Simulation summary

Calculations on Bi₂MgS₄ (Fd-3m) with r2SCAN+rVV10 shifted to the HSE06 gap yield an optical absorption coefficient for vertical transitions at a wavelength of 589 nm of 0.00 per μm and an ideal solar cell efficiency for a 0.5 μm thick absorber with direct absorption only of 4.5 %. With DFT-r2SCAN, we obtain for MgAu₂In (P2/m) an unscreened plasma frequency of 7.74 eV, an rms electron group velocity at EF of 12.2 ×10⁵ m/s, a ρλ of 10.4 ×10⁻¹⁶ Ω m², a minimum plasma energy ħω_p of 7.21 eV, an ωp,max of 8.00 eV and a resistivity–mean free path product along the best axis of 9.86 ×10⁻¹⁶ Ω m². With r2SCAN+U, we obtain for NaInWF₆ (P-31c) an absolute difference between majority- and minority-spin VBM energies of 1.12 eV and an opposite-spin conduction band edge above the CBM of 0.92 eV. With DFT-r2SCAN, we obtain for LaMg9Ga3 (C2/m) an absorption cross section per unit volume of a small sphere in water from 400 to 700 nm of 11 μm²/μm³ and an absorption cross section per unit volume of a small sphere in water from 700 to 1350 nm of 2.5 μm²/μm³. With DFT-r2SCAN, we obtain for Ta₂Tc (I4/mmm) a N(EF) with SOC of 0.33 per eV per atom. Calculations on RbNaIn₂Br₈ (I-4m2) with r2SCAN+rVV10 yield an average Bader charge of Rb of 0.85 e, an average Bader charge of Na of 0.91 e, an average Bader charge of In of 1.47 e and an average Bader charge of Br of -0.59 e. With r2SCAN+rVV10, we obtain for NaPaSe2 (R-3m) a heat of formation of -1.49 eV/atom. Calculations on Y₂AgAu₃ (P4mm) with DFT-r2SCAN yield a dNN(Y–Au) of 2.98 Å, a dNN(Y–Ag) of 2.99 Å and a dNN(Ag–Au) of 3.00 Å. With r2SCAN+rVV10, we obtain for NiPo2 (P-3m1) an absorption cross section per unit volume of a small sphere in water from 400 to 700 nm of 20 μm²/μm³ and an absorption cross section per unit volume of a small sphere in water from 700 to 1350 nm of 4.0 μm²/μm³. With r2SCAN+U+rVV10, we obtain for KCdMnCl5 (C2/c) a net spin moment of 0.00 Bohr magnetons per atom. Calculations on ZnMnS2 (P3m1) with DFT-r2SCAN yield a Pugh ratio (K/G) of 2.73, a longitudinal sound velocity of 5.22 km s⁻¹, a transverse elastic wave velocity vt of 2.59 km s⁻¹, an average speed of sound of 2.91 km s⁻¹, a Debye temperature θD of 316 K and a minimum phonon thermal conductivity of 0.77 W m-1 K-1. Calculations on EuNiSi₂ (Cmcm) with DFT-r2SCAN yield an EFG Vzz (Eu) of 6.40 ×10²¹ V/m², a quadrupole asymmetry parameter for europium of 0.20, a Eu NQCC (absolute value) of 140 MHz, a max. NQR freq. (Eu) of 41.6 MHz, an EFG Vzz (Ni) of 1.26 ×10²¹ V/m² and a quadrupole asymmetry parameter for nickel of 0.58.